First-principles data

Within r2SCAN+rVV10, a shorted FeCAP made of (111)-oriented Pca21 Hf0.5Zr0.5O2 and Ru(0001) electrodes (6 cation planes thick, ordered alloy, hcp Ru strained to fit the film, abrupt single-domain model, polarization counted from cubic fluorite, with In in place of all the outermost cations and 1/2 O removed for each outermost cation at its top interface, polarized away from the top interface, at the interface that the polarization points toward) (remark: not checked against measurements) is found to have a number of contacts from film Hf to electrode Ru, normalized by interface area of 13.3 per nm², a minimum Hf(film)–Ru(electrode) interatomic distance d_min of 3.02 Å and an avg. contact length, film Hf to electrode Ru of 3.32 Å.